Simulation summary

1. glassy SiO2 of low density, across 5 models of 108 atoms each: r2SCAN+rVV10 (remark: the glass is a bond-switching model) density 1.95 g/cm³